| compound | method | energy from the start [eV] |
|---|---|---|
| Si: the Si(001) surface with 1 C, 2 F and 1 H added, and 1 Si removed, structure 02d712 | r2SCAN | -7.81 |